Calculated properties

Within r²SCAN+rVV10, a substrate-free ZrO$_2$ film 5 cation layers thick, cut parallel to the (211) plane of the antipolar Pbca crystal (indices based on a 10.1 × 5.3 × 5.1 Å unit cell, F substituted for 4 O per 91 Å² on each face, 2 F per O removed) (remark: not checked against measurements) is found to have a spacing between cation layers 1 and 2 (counted from the surface, mean of both faces) of 2.960 Å and a spacing between cation layers 2 and 3 (counted from the surface, mean of both faces) of 2.958 Å.

Within r²SCAN+rVV10, a free-standing (001) film of 6 cation layers cut from monoclinic (P21/c) ZrO2 (2×1 cell, bare, doped with 2 Sc for Zr and 1 O vacancy per 54 Å² cell, dopants in the second cation layer) (remark: this method missed its lab check; includes a move of the O vacancy to the surface; the doped film is only metastable with the dopants in the middle; includes a rearrangement of a face with the dopants in the middle) is found to have a segregation energy from the film's middle (negative if favorable) of -0.318 eV per Sc.

vacancy-compensated Sr-doped HfO$_2$ in the antipolar Pbca structure, 3.12% Sr on cation sites, 1.56% V_O on O sites (in-plane lattice fixed to the polar phase's (001) plane at +2% biaxial strain, most stable orientation of this phase, one Hf$_{31}$SrO$_{63}$ special quasirandom structure) was studied in GGA-PBEsol (remark: not checked against measurements), where its energy relative to the polar Pca21 film equals -29.2 meV per formula unit.

Ge diffusion along the coincidence-site-lattice interface between Cu(111) and Ta-terminated WC-structured TaN(0001) (4:3 lattice match, 30° rotation, strains of -0.6% and -0.6% in TaN) was studied in RPBE (remark: the same calculation in r2SCAN missed its lab check; an idealized interface; may depend on the cell's width), where its migration barrier of the Ge interstitial or interstitialcy (along [-101]) equals 0.19 eV and its migration barrier of the Ge interstitial or interstitialcy (along [1-21]) equals 0.19 eV.

In substituting for P near the interface between Al$_2$O$_3$ and In-terminated InP(001) (1.1 Å into the InP from interface 2, the lower cation-terminated (001) face of InP against Al2O3, at a site bonded to 4 In) was studied in r2SCAN meta-GGA (remark: one site in one model; includes a wider rearrangement of the stack; the same calculation in HSE06 missed its lab check), where its transition level above valence band of InP (+4/+2) equals 0.06 eV and its transition level above valence band of InP (+2/0) equals 0.64 eV.

A recoiling As atom in AlAs (F-43m) (bonded to 4 Al, 144-atom cell at 0 K, kicked along [-0.2 -1 -0.57], 29° from pointing at a bonded neighbour, on a line that passes 1.2 Å from the Al atom 2.1 Å ahead, one trajectory after a recoil of 29.7 eV) was studied in r²SCAN molecular dynamics, where its potential energy over the perfect crystal's (at 675.39 fs) equals 16.32 eV.

Within PBEsol on r²SCAN geometries, interstitial Nb (Nb$_{\mathrm{i}}$) diffusion in tungsten silicide (WSi$_2$) (I4/mmm, #139) (remark: not checked against measurements; may not be converged with the cell's size) is found to have a solution energy at the highest saddle (against bulk Nb) of 9.53 eV.

cadmium(II) selenide (CdSe) (F$\bar{4}$3m, #216) (under uniaxial tension along [110], all other stress components relaxed) was studied in r2SCAN meta-GGA, where its true tensile stress (at 15% tensile strain) equals 4.74 GPa, its true tensile stress (at 17.5% tensile strain) equals 5.04 GPa, its true tensile stress (at 20% tensile strain) equals 5.09 GPa and its true tensile stress (at 22.5% tensile strain) equals 4.96 GPa.

Within transition-state theory on rev-vdW-DF2//r²SCAN+rVV10, the reaction H(g) + Cl* → HCl(g) (abstraction by a radical) at a surface Si atom on otherwise H-covered 3C-SiC(001)-2×1 (a neighbouring Si bears H, 1.52 nm² cell) (remark: r2SCAN+rVV10 missed its lab check on barriers) is found to have a log10 of the rate of crossing the barrier in s⁻¹ (from the gas at 1 Torr, per free site, 1100 °C) of 5.1, a log10 of the rate of crossing the barrier in s⁻¹ (from the gas at 1 Torr, per free site, 1350 °C) of 5.2 and a log10 of the rate of crossing the barrier in s⁻¹ (from the gas at 1 Torr, per free site, 1600 °C) of 5.3.

Within r2SCAN meta-GGA, an O atom (bonded to 1 Ga and 2 Zn; 3.98 Å from the defect) at an O vacancy (charge +2; the missing O was bonded to 2 Ga and 1 Zn; nearest metals Ga at 3.0 Å, Zn at 3.0 Å, Ga at 3.0 Å, Ga at 3.0 Å and Ga at 3.7 Å) in amorphous Ga-Zn mixed oxide with a molar Ga-to-Zn ratio of 1:1 (remark: such values missed their lab check; a learned potential made the glass; includes a lasting rearrangement of the glass) is found to have a quadrupole coupling C_Q of ¹⁷O of 4.58 MHz and a field-gradient asymmetry η of 0.01.

Within r²SCAN molecular dynamics, the recoil ejection of Mg from the surface of MgO(100), initially bare, with O swapped for 2 F at 5.7 nm⁻² (surface-normal outward recoil, E$_r$ = 13.92 eV, Mg with 3 Mg-O / 2 Mg-F bonds to the surface, 2.27 Å below the topmost atom, lateral cell 1.41 nm², 0 K, one trajectory) is found to have a kinetic energy of the Mg along the normal (at 5.19 fs) of 13.01 eV, a kinetic energy of the Mg along the normal (at 10.67 fs) of 10.95 eV, a kinetic energy of the Mg along the normal (at 15.71 fs) of 8.66 eV, a kinetic energy of the Mg along the normal (at 22.75 fs) of 5.92 eV, a kinetic energy of the Mg along the normal (at 31.33 fs) of 3.96 eV and a kinetic energy of the Mg along the normal (at 39.81 fs) of 2.96 eV.

Within HSE06 hybrid DFT, a normal Hf-O bond in the near-interface region of HfO$_2$ on In-terminated InAs(001) (3.2 Å into the amorphous HfO2 from interface 1, the upper cation-terminated (001) face of InAs against HfO2, total charge 0, reaction: among the atoms of Hf-O + H2, a step that breaks In-O, In-O, O-Hf, O-Hf, Hf-O and H-H and forms In-O, In-H, O-Hf, O-H, O-Hf, Hf-O and Hf-O) (remark: one path at one site in one model; a more direct path may be much lower; not checked against measurements) is found to have an energy of the transition state relative to the neutral site alone and H2 in the gas of 1.28 eV.

atomic B on the Si-terminated hexagonal MoSi2(10-11) surface (1.4 B atoms/nm², most stable site) was studied in rev-vdW-DF2, where its largest displacement of a host atom equals 0.62 Å and its strain energy of the host lattice equals 0.75 eV.

Within transition-state theory with Eckart tunneling on r²SCAN-D4//ωB97X-D3(BJ), the gas-phase metathesis of MoBr$_4$ with SiH$_3$N(CH$_3$)$_2$ to form Mo(N(CH$_3$)$_2$)Br$_3$ and SiH$_3$Br (remark: not checked against measurements; a lower saddle may exist; overstated, as the saddle lies below the reactants) is found to have a log10 of the rate constant in cm³ molecule⁻¹ s⁻¹ (100 °C, high-pressure limit) of -17.7, a log10 of the rate constant in cm³ molecule⁻¹ s⁻¹ (200 °C, high-pressure limit) of -17.2, a log10 of the rate constant in cm³ molecule⁻¹ s⁻¹ (300 °C, high-pressure limit) of -16.8 and a log10 of the rate constant in cm³ molecule⁻¹ s⁻¹ (400 °C, high-pressure limit) of -16.6.

Hf$_{0.5}$Zr$_{0.5}$O$_2$ in the tetragonal P42/nmc phase with 3.12% magnesium and 6.25% tantalum substitution on the cation sublattice (zero pressure, one Zr$_{15}$Hf$_{14}$Ta$_2$MgO$_{64}$ SQS) was studied in r²SCAN+rVV10 (remark: the tetragonal cell is distorted, and is tetragonal only on average), where its volume per cation site equals 33.29 Å³.

The Si-vacancy pair (SiAl–VAl) in 2H-aluminium nitride (charge +1, spin 3/2, about C1 symmetry, nucleus: Al with 4 N at 1.87 to 1.89 Å, 1.88 Å from the atom with the most spin) was studied in DD-PBE0 on HSE06 geometries (remark: the ground state is unsure), where its quadrupole coupling eQVzz/h of ²⁷Al equals -3.32 MHz and its net spin on the atom (in its Voronoi cell) equals 0.001 electrons.

The etch step (*N)SiF3 + HF(g) + NH3(g) → *NH + NH3(g) + SiF4(g) (HF breaking the last Si-N back bond, with NH3 as the proton's relay; once the site has reacted with 2 HF) on amorphous Si3N4 with 4.3 NH2 and 4.3 NH per nm² (at the Si that starts bonded to F at 1.57, F at 1.58, F at 1.59 and N at 1.68 Å, whose 1.68 Å bond breaks, 1.16 nm² cell) was studied in RPBE//r²SCAN+rVV10 (remark: r2SCAN+rVV10 missed its lab check on barriers; a higher saddle may lie on the way; a lower path may exist; its edge-sharing tetrahedra may be unusually reactive; one patch of a glass that a learned potential made; one site of one small amorphous model; the reference surface relaxed to a lower form; the surface is metastable, as it has a lower form), where its activation barrier (from the adsorbed state) equals 2.87 eV, its transition-state energy (relative to the separated reactants) equals 2.04 eV and its reverse barrier (from the adsorbed products) equals 3.62 eV.

Within r2SCAN meta-GGA, an O atom (bonded to 3 In; 3.00 Å from the defect) at interstitial H (charge -1; as a hydroxyl; nearest metals In at 2.7 Å, In at 2.8 Å, Zn at 2.9 Å, In at 3.2 Å and In at 3.3 Å) in In-Ga-Zn oxide (amorphous, 10:1:1 metal atomic ratio) (remark: such values missed their lab check; a learned potential made the glass; it may ionize in a larger cell; metals trap two of the electrons, and in HSE06 such forms are almost never as stable as charge +1) is found to have a quadrupole coupling C_Q of ¹⁷O of 4.02 MHz and a field-gradient asymmetry η of 0.55.

the gas-phase abstraction Ir(acac)3 + H → Ir(CH3C(O)CHC(CH2)O)(acac)2 + H2 (acac: acetylacetonate) was studied in ωB97X-D3(BJ), where its activation entropy at 298 K and 1 bar (from separated reactants, doublet path) equals -87.1 J/(mol K) and its zero-point contribution to the activation enthalpy (from separated reactants, doublet path) equals -6.3 kJ/mol.

A freestanding 0.47-nm-diameter nanowire oriented along the [100] direction of zirconium trialuminide (Al$_3$Zr) (I4/mmm, #139) (D0₂₃-type, 4 atoms per period along the axis, Al$_3$Zr, T = 300 K, I ∥ wire axis) was studied in PBEsol + non-self-consistent spin-orbit coupling on rescaled r²SCAN geometries (remark: not checked against measurements; functionals differ widely on its moments), where its ballistic conductance equals 2.97 G₀, its ballistic conductance per cross-sectional area equals 1.34 ×10¹⁵ S/m², its ratio to the bulk's ballistic conductance per area equals 3.05 and its ratio to the bulk's conductivity (at the same constant relaxation time) equals 2.08.

Within r²SCAN+rVV10, the band of the symmetric Si-Cl stretch of Cl bonded to Si (mixed with the Si-Si stretch of Si bonded to three Cl and Si; the highest in wavenumber of 3 such; one mode per cell) at the reacting site before the step O-Si(SiCl3)Cl2* + H2O → O-Si(SiCl3)Cl(OH)* + HCl (earlier: Si2Cl6 binds at O-H and loses Cl as HCl; SiCl3 = trichlorosilyl) on amorphous InGaZnO$_4$ with 6.9 OH/nm² (supercell cross-section 1.2 nm²) (remark: not checked against measurements; one small patch, and a learned potential made the glass) is found to have an infrared intensity (per cell, field normal to the surface) of 4.1 km/mol.

HCOOH* → CHOH* + O* on Ru(0001) precovered with 2.9 PF$_3$/nm² (cell cross-section 1.02 nm^2) was studied in RPBE//rev-vdW-DF2 (remark: any barrier to entering the layer is left out), where its energy of the transition state relative to the gas-phase reactant equals 0.90 eV.

Within r2SCAN meta-GGA, Si at the Ru(0001)/TiN(001) coincidence interface (lowest-energy site, one solute atom per 1.01 nm², 16:11 surface unit cell match, twist angle 4.3°, TiN strain 3.1% and -0.2%) (remark: an idealized interface, with no sites tried inside the TiN) is found to have a shortest Si-Ru distance from the solute of 2.38 Å, a shortest Si-Ti distance from the solute of 2.62 Å, a Bader charge of the Si solute of 0.29 e and a Voronoi volume of the Si solute of 13.0 Å³.

Within LC-ωPBE-D3(BJ)/SMD//B3LYP-D4, the aqueous cleavage of the Zr-O bond of Zr(OH)3-OZr(OH)3 (a cluster model of ZrO2) by HF2⁻ (3 further explicit waters, etchant at 1 mol/L, a path on which the metal first binds the new group) (remark: this method missed its lab check; includes the metal's uptake of water; the metal may hold too few waters; forms with a further bridge, which can be much lower, were left out) is found to have a Gibbs energy of the reactant complex relative to the separated reactants (25 °C) of -52.4 kJ/mol, a Gibbs energy of the first transition state relative to the separated reactants (Zr-F forms, 25 °C) of -37.9 kJ/mol, a Gibbs energy of the first intermediate relative to the separated reactants (with the bond whole and a new group other than water on the metal, 25 °C) of -108.9 kJ/mol, a Gibbs energy of the second transition state relative to the separated reactants (Zr-F forms, 25 °C) of -75.4 kJ/mol, a Gibbs energy of the second intermediate relative to the separated reactants (with the bond whole and a new group other than water on the metal, 25 °C) of -147.6 kJ/mol and a Gibbs energy of the third transition state relative to the separated reactants (Zr-O forms and Zr-O breaks, 25 °C) of -97.1 kJ/mol.